formula; symmetry; case; theory; net spin moment of the cell [μB]; largest spin moment on one atom [μB]
Cr4VTe8; P-3m1; As substituting for Te (4-fold site), 1 in 16; HSE12s; 26.42; 3.497